rock-salt TiN [Fm-3m], Mn on Ti's site next to a vacancy of Ti, in the lowest form on its migration path by r²SCAN (remark: not checked against measurements) → local magnetic moment on the solute atom 3.8 μB, change in total magnetic moment due to the defect 4.2 μB